- disodium hexafluorotitanate (Na2TiF6) in P-31m: r²SCAN+D3(BJ)-ATM static dielectric constant κ 5.8
- KNa2RbAg2Bi2 in Pm: r²SCAN (remark: doubtful) static dielectric constant κ 16.5
- AlPSSe3 in P1: GGA-PBEsol static dielectric constant κ 9.5
- TeSeO6 in R-3: DFT-LDA (remark: doubtful) static dielectric constant κ 18.2
- SrCaMgTeO6 in Cm: r²SCAN static dielectric constant κ 21.8
- Na2RaSiS4 in I-42m: r²SCAN+D3(BJ) static dielectric constant κ 8.6
- K3Y2LuTe6 in C2/m: r²SCAN static dielectric constant κ 11.7
- zinc monoselenide (ZnSe) in R3m: r²SCAN static dielectric constant κ 9.4 [experiment: ZnSe (F-43m): static permittivity 9.2 (300 K)]